Calculations on neutral Te_Se (next to 3 Sb) in a sheet of BiSbTe2Se (20-site supercell, all Δμ = 0 relative to the elemental phases) with PBEsol+D3(BJ) (remark: doubtful: it includes the strain energy of another functional's geometry) yield an E_form of 0.17 eV.
Calculations on MgPt3 [Pm-3m] with r2SCAN+D3(BJ)+SOC yield a calculated electronic band gap of 0.00 eV.
Calculations on MgCd2S2Te [Cm] with PBE0-1/3 yield a calculated electronic band gap of 3.23 eV.
With DFT-PBEsol, we obtain for MgAg2Zn6 [C2/m] a density of 7.753 g/cm³, an average nearest-neighbour interatomic distance of 2.666 angstrom, a lattice parameter a of 8.784 angstrom, a b lattice parameter of 3.926 angstrom, a unit cell dimension c of 8.241 angstrom and a conventional unit-cell parameter β of 107.7 °.
With DFT-PBEsol, we obtain for a (110)-cut slab of EuIn4 (thickness of about 9 Å, with substitution of the outermost In by Tl) (remark: doubtful) a density of states N(E) averaged over approximately EF ± 0.2 eV of 0.770 states/eV per atom and a spin polarization near EF of 49.73 %.
With DFT-HSE06, we obtain for the (001) surface of LiBeN [P21/c] (7.1 Å film) a calculated minimum direct band gap of 2.718 eV.
With DFT-r2SCAN, we obtain for Hf_Sr in SrCu2O3 [Cmmm] (substituted fraction x = 1/6) a lattice parameter a of 3.956 angstrom, a b lattice parameter of 11.37 angstrom, a unit cell dimension c of 3.404 angstrom, an avg. dopant–NN distance (8 neighbors) of 2.274 angstrom and a change in average atomic volume of -3.279 %.
Calculations on Ta substituting for W (site 2 of 2) in W2Mo7Pt3 [Pm] (1 in 4) with SevenNet-l3i5 (machine-learned potential) (remark: doubtful: it relaxed to a cell whose proportions differ from the given one's by over 8%) yield an energy of substitution of -0.85 eV.
With HISS, we obtain for Hf4ZrS4Se6 [Cm] a calculated electronic band gap of 1.62 eV.
Calculations on Pd5AuIn6 [P2/m] with DFT-PBEsol yield a shortest interatomic contact of 2.766 angstrom.
Calculations on Y5CN4 [R-3m] with DFT-HSE06 yield a density of states N(E) averaged over approximately EF ± 0.2 eV of 0.158 states/eV per atom.
Calculations on Au_Pd (12-fold site) in PdNi2Ge2 [P1] (substituted fraction x = 1/6) with DFT (LDA) (remark: doubtful: it includes the strain energy of another functional's geometry) yield an energy of substitution of 1.05 eV.
With TM, we obtain for In2GaAl3Sb6 [P1] a calculated largest Eg near the Fermi energy of 0.763 eV and a calculated occupied-unoccupied gap of 0.763 eV.
Calculations on Ag substituting for Ta in L12 TaRh3 [Pm-3m] (1 in 8) with DFT-HSE06 yield an energy of substitution of 4.18 eV.
With PBEsol+U, we obtain for As_S (site 1 of 4) in CsCrP2S7 [C2] (substituted fraction x = 1/28) a maximum site-projected spin moment of 3.152 μ_B.
Calculations on the (001) TiNb5Mo6 surface [Immm] (20.3 Å thick film) with DFT (LDA) yield a density of states N(E) averaged over approximately EF ± 0.2 eV of 0.865 states/eV per atom.
With DFT (LDA), we obtain for I_Te in Ir2AuTe4 [Fd-3m] (substituted fraction x = 1/32) a density of states N(E) averaged over approximately EF ± 0.4 eV of 0.386 states/eV per atom.
Calculations on a sheet of Hf2ZrS3Se3 [P31m] (1 layer) with HSE06+D3 (remark: doubtful) yield an ionisation energy of 6.42 eV.
Calculations on neutral V_Au in BaCaMgAu2 [I-4m2] (25-site supercell, all Δμ = 0 relative to the elemental phases) with DFT-r2SCAN yield an E_form of 1.77 eV.
With r2SCAN+rVV10+SOC, we obtain for a sheet of HfTaS2Se2 [C2/m] (2 layers) a calculated electronic band gap of 0.00 eV.
Calculations on the (100) In4PAs3 surface [Pmn21] (10.7 Å thick film) with PBEsol+D3 yield a CBM depth below vacuum of 4.23 eV.
With DFT-r2SCAN, we obtain for Ag_Mg in Mg2Ti3AlS8 [R-3m] (substituted fraction x = 1/4) a lattice parameter a of 7.251 angstrom, a unit cell dimension c of 18.11 angstrom, an avg. dopant–NN distance (4 neighbors) of 2.449 angstrom and a change in average atomic volume of -0.233 %.
Calculations on the (001) TiCoP surface [Pnma] (6.8 Å thick film) with PBEsol+DMFT yield a largest screened d-shell local moment in the paramagnetic phase of 0.318 μ_B, a maximum instantaneous local moment of a d shell of 1.655 μ_B and a quasiparticle mass enhancement 1/Z of 1.316.
With DFT-HSE06, we obtain for lithium potassium sulfate [P63] a calculated largest Eg near the Fermi energy of 7.274 eV and a calculated occupied-unoccupied gap of 7.274 eV.